First-principles data

1. diamond-cubic Ge (space group #227), S_Ge–S_Ge pair, most stable geometry for each charge state: HSE06 variation in defect formation energy with Fermi level at the top of the valence band, charge state +2, isotropic volume change of -1.5% 30 meV, variation in defect formation energy with Fermi level at the top of the valence band, charge state +2, isotropic volume change of +1.5% -32 meV, formation energy relative to the unstrained crystal at -2% biaxial strain in the (001) plane, most stable orientation, defect charge +2, Fermi energy at the valence band edge 224 meV, formation energy relative to the unstrained crystal at +2% biaxial strain in the (001) plane, most stable orientation, defect charge +2, Fermi energy at the valence band edge 275 meV, strain-induced shift in formation energy for the lowest-energy defect orientation, uniaxial stress along [110], -1% strain, q = +2, E_F = E_VBM 85 meV, strain-induced shift in formation energy for the lowest-energy defect orientation, uniaxial stress along [110], +1% strain, q = +2, E_F = E_VBM 9 meV
2. rock-salt MgO, Na_Mg–V_Mg pair, charge 0, spin 3/2, about Cs symmetry, nucleus: O with 4 Mg at 2.02 to 2.17 Å and 1 Na at 2.25 Å, with the most spin, mean of 2 alike: HSE06 smallest-magnitude principal value of the ¹⁷O hyperfine tensor 25.1 MHz, ¹⁷O principal hyperfine coupling constant (middle by magnitude) 26.1 MHz, ¹⁷O A-tensor eigenvalue of largest magnitude -92.3 MHz, core-polarization contribution to the ¹⁷O isotropic hyperfine coupling constant 33.3 MHz
3. O vacancy with 2 H atoms added near the interface between amorphous Al₂O₃ and β-Ga₂O₃(2̄01), 0.7 Å from interface 2 on the amorphous Al₂O₃ side: HSE06 (remark: one site in one model; not checked against measurements) binding energy (positive if bound) relative to 2 separate atoms of interstitial H 4.3 Å into the β-Ga2O3 (Fermi level at the CBM of β-Ga2O3) 1.66 eV
4. diamond (C), N_C–S_C pair, charge +2, spin 1/2, about C3v symmetry, nucleus: C with 4 C at 1.52 to 1.54 Å, 5.35 Å from the atom with the most spin, mean of 3 alike: r2SCAN on HSE06 geometries (remark: in a test radical the isotropic part was over 25% off the all-electron value) isotropic ¹³C hyperfine coupling constant 8.64 MHz, ¹³C anisotropic hyperfine parameter b (A∥ = a + 2b) 1.06 MHz
5. wurtzite GaN (space group #186), Be_Ga–P_N pair, most stable geometry for each charge state: r2SCAN (remark: not checked against measurements) relaxation volume in charge state 0 6.1 Å3, biaxial strain coefficient of the formation energy, (001) plane, tensile strain positive, charge state q = 0 -91 meV/%, strain sensitivity of the defect formation energy under [100] uniaxial tensile stress, signed minimum over orientations (q = 0) -45 meV/%, rate of change of the formation energy with uniaxial-stress tensile strain along [100], q = 0, highest value over orientations -24 meV/%
6. 4H-SiC, Ge_Si–Ti_Si pair, Si_h–Si_k site pair, M(q = 0) = 0 μ_B, M(q = -1) = 1 μ_B: DD-r2SCAN (remark: the pair isn't bound at some charges; such values missed their lab check) E_rel (q = 0, from the q = -1 geometry) 0.41 eV, Huang–Rhys factor S for relaxation in charge state 0 from the geometry of charge state -1 6.1, energy of the effective phonon mode at charge 0, 1D configuration coordinate for the 0/-1 transition 59 meV, E_rel (q = -1, from the q = 0 geometry) 0.38 eV, Huang–Rhys factor S for relaxation in charge state -1 from the geometry of charge state 0 6.0, energy of the effective phonon mode at charge -1, 1D configuration coordinate for the 0/-1 transition 56 meV
7. WS2 (space group P63/mmc), 2H polytype, in shear on (0001) along [2-1-10], other stresses relaxed: r2SCAN+rVV10 (remark: this method missed its lab check) ideal shear strength (first maximum of the true stress) 0.68 GPa, ratio of ideal shear strength to shear modulus 0.041
8. aqueous-phase HF₂⁻ attack cleaving the Mo–N linkage of the MoO₂(OH)-NHMoO₂OH cluster representing an oxidized molybdenum nitride surface, 3 added explicit waters, c(etchant) = 1 mol/L, via initial addition of the new group to the metal: ωB97M-V/C-PCM//B3LYP-D4 (remark: this method missed its lab check; another path, with a much lower barrier, may be taken instead; the metal has fewer neighbors than in many solids, so may react far more easily than its film; the metal may hold too few waters; ωB97M-V's barriers on metals are below measured ones; forms with a further bridge, which can be much lower, were left out) free energy of activation ΔG_act (25 °C, max. rise from reactants or any prior minimum) 25.2 kJ mol⁻¹, log10(k_Eyring/s⁻¹) per bond at 25 °C with 1 mol/L etchant 8.4
9. bare, unpassivated (110) GaAs, F atom (bonded to 2 Ga of the surface) of reacted SF6 (split into F3S (with no bond to the surface) and 3 × F (on Ga)), θ = 0.74 nm⁻²: PBEsol ΔSCF on r2SCAN+rVV10 geometries (remark: not checked against measurements; other products may be lower) F 1s binding energy shift relative to F bonded to S in gas-phase SF₆ -5.32 eV
10. monoclinic HfO₂ (space group #14), La_Hf–W_Hf pair, charge +2, spin 1/2, about C1 symmetry, nucleus: O with 2 Hf at 2.04 to 2.08 Å, 1 O at 2.09 Å and 1 La at 2.36 Å, 2.09 Å from the atom with the most spin: r2SCAN on HSE06 geometries (remark: in a test radical the isotropic part was over 25% off the all-electron value) Fermi contact hyperfine coupling a_iso of ¹⁷O -77.4 MHz, anisotropic ¹⁷O hyperfine coupling constant b (A∥ = a + 2b) -71.0 MHz
11. amorphous In-Zn-O with In:Zn = 1:1, O atom (bonded to 1 In and 3 Zn at 1.95 to 2.13 Å), defect-free quenched configuration #7: r2SCAN with semicore states (remark: such values missed their lab check; a learned potential made the glass) C_Q(¹⁷O) 2.18 MHz
12. rhombohedral perovskite AlLaO₃, Coᵢ: HSE06 minimum Co–O interatomic distance in charge state +3 1.78 angstrom, minimum Co–O interatomic distance in charge state +2 1.81 angstrom, minimum Co–O interatomic distance in charge state +1 1.91 angstrom, minimum Co–O interatomic distance in charge state 0 2.04 angstrom
13. zinc-blende GaP (space group F-43m), Zn migration by the vacancy mechanism, path: the lowest for long-range travel, on Ga's site, paired with a vacancy of Ga, charge -4: PBEsol (remark: the pair may not be bound; a rival form or path lies close; not checked against measurements) migration volume (positive if pressure raises the barrier) 0.9 Å3, rate of change of the diffusion barrier with equibiaxial tensile strain in the (001) plane, lowest value over orientations -48 meV/%, rate of change of the diffusion barrier with equibiaxial tensile strain in the (001) plane, highest value over orientations 80 meV/%, smallest signed change in migration barrier per unit tensile strain over all orientations, uniaxial stress along [110] -27 meV/%, highest change in migration barrier per unit tensile strain over all orientations, uniaxial stress along [110] 54 meV/%
14. bare Ag(111), surface Ag atom (bonded to 9 Ag, and to Cl of the adsorbate; level with the adsorbate-free surface's top heavy atom; one of 7 alike) beside the adsorbed product of the step MoCl5 → MoCl4* + Cl*, coverage 0.87 per nm²: r2SCAN ΔSCF on r2SCAN+rVV10 geometries (remark: its lab check passed, but had no case like this; may be in another magnetic state; the product may have lower forms) Ag 3d5/2 BE (vs. E_F, one-point calibration to experiment) 366.53 eV, binding energy offset of the silver 3d5/2 photoemission peak from the substrate's own peak -1.78 eV, Ag 3d5/2 core-level shift excluding final-state screening, relative to the same line of the substrate -0.33 eV, final-state component of the Ag 3d5/2 CLS (referenced to the substrate line) -1.45 eV
15. Si(100)-(2×1):H with H–Si–Si–H dimers, adsorbed product of the step Si-H* + CoCp2 → Si-C5H5* + CoH(C5H5), θ = 0.85 nm⁻²: r2SCAN on r2SCAN+rVV10 geometries (remark: the product may have lower forms) adsorption-induced vacuum level shift ΔE_vac (relative to the surface without adsorbate) -0.08 eV
16. TiRu (space group #221), Cl bound to the Ru vacancy, Cl coordinated by 4 Ti and 1 Ru: r2SCAN (remark: rough, from a coarse k-mesh) relaxation volume ΔV_rel 6.7 Å3